When the gas-phase ion-pair formation e⁻ + Bi(NMe2)3 → Bi(NMe2)2⁻ + NMe2⁺ (rearranged) + e⁻ is calculated with ωB97M-V//ωB97X-D3(BJ) (remark: not checked against measurements), the thermodynamic threshold energy at 0 K is 6.33 eV. When the gas-phase dissociative electron attachment e⁻ + Te(NEt2)(OH) → Te(OH) + NEt2⁻ is calculated with ωB97M-V//ωB97X-D3(BJ) (remark: not checked against measurements), the thermodynamic threshold energy at 0 K is 1.26 eV. We ran B2GP-PLYP-D3(BJ)//ωB97X-D3(BJ) on the gas-phase dissociative ionization e⁻ + La(SiMe3)Cl2 → LaCl2⁺ + SiMe3 + 2 e⁻ (remark: not checked against measurements) and found that its thermodynamic threshold energy at 0 K is 8.32 eV. When the gas-phase ion-pair formation e⁻ + TiCl₄·C5H5N → TiCl₄⁻ + C5H5N⁺ + e⁻ (py: pyridine) is calculated with r2SCAN-D4//ωB97X-D3(BJ) (remark: not checked against measurements), the thermodynamic threshold energy at 0 K is 7.02 eV. We ran PBE0-D3(BJ)//ωB97X-D3(BJ) on the gas-phase ion-pair formation e⁻ + Co(iPr-amd)2 → Co(iPr-amd)⁺ + iPr-amd⁻ + e⁻ (iPr-amd: N,N'-diisopropylacetamidinato) (remark: not checked against measurements) and found that its thermodynamic threshold energy at 0 K is 8.15 eV. When the gas-phase ion-pair formation e⁻ + InMe(NHtBu) → In(NHtBu)⁺ + CH3⁻ + e⁻ is calculated with CCSD(T)//ωB97X-D3(BJ) (remark: not checked against measurements), the thermodynamic threshold energy at 0 K is 7.93 eV. We ran ωB97M-V//ωB97X-D3(BJ) on the gas-phase dissociative ionization e⁻ + GaCl2(hmds) → GaCl2⁺ + hmds + 2 e⁻ (hmds: bis(trimethylsilyl)amido) (remark: not checked against measurements) and found that its thermodynamic threshold energy at 0 K is 12.07 eV. When ion-pair production in the gas phase (e + Cr(CO)₅(OH₂) → CO⁺ + Cr(CO)₄(OH₂)⁻ + e) is calculated with PBE0-D3(BJ)//ωB97X-D3(BJ) (remark: not checked against measurements), the thermodynamic threshold energy at 0 K is 14.19 eV. We ran r2SCAN-D4//ωB97X-D3(BJ) on the gas-phase dissociative electron attachment e⁻ + AsMe2(NEtMe) → AsMe2⁻ + NEtMe (remark: not checked against measurements) and found that its thermodynamic threshold energy at 0 K is 1.55 eV. We ran PBE0-D3(BJ)//ωB97X-D3(BJ) on the gas-phase dissociative electron attachment e⁻ + TeH(NEt2) → Te(NEt2)⁻ + H (remark: not checked against measurements) and found that its thermodynamic threshold energy at 0 K is 0.82 eV. When the gas-phase dissociative electron attachment e⁻ + Y(NH2)(NEtMe)2 → Y(NH2)(NEtMe)⁻ + NEtMe is calculated with B2GP-PLYP-D3(BJ)//ωB97X-D3(BJ) (remark: not checked against measurements), the thermodynamic threshold energy at 0 K is 2.91 eV. When the gas-phase dissociative electron attachment e⁻ + Fe(CO)3(py) → Fe(CO)2(py)⁻ + CO (py: pyridine) is calculated with ωB97M-V//ωB97X-D3(BJ) (remark: not checked against measurements; a ground state's spin is unsure; spin-contaminated), the thermodynamic threshold energy at 0 K is 0.39 eV. When the gas-phase dissociative electron attachment e⁻ + Sn(allyl)2 → Sn(allyl) + allyl⁻ is calculated with CCSD(T)//ωB97X-D3(BJ) (remark: not checked against measurements), the thermodynamic threshold energy at 0 K is 1.41 eV. When the gas-phase dissociative electron attachment e⁻ + Hf(NMe2)3(NSi2H6) → Hf(NMe2)3 + NSi2H6⁻ is calculated with B2GP-PLYP-D3(BJ)//ωB97X-D3(BJ) (remark: not checked against measurements), the thermodynamic threshold energy at 0 K is 2.40 eV. We ran CCSD(T)//ωB97X-D3(BJ) on the gas-phase dissociative ionization e⁻ + SiF3(StBu) → SiF2(StBu) + F⁺ + 2 e⁻ (remark: not checked against measurements) and found that its thermodynamic threshold energy at 0 K is 24.26 eV. When the gas-phase dissociative ionization e⁻ + Si(CH2tBu)F3 → Si(CH2tBu)F2 + F⁺ + 2 e⁻ is calculated with CCSD(T)//ωB97X-D3(BJ) (remark: not checked against measurements), the thermodynamic threshold energy at 0 K is 24.41 eV.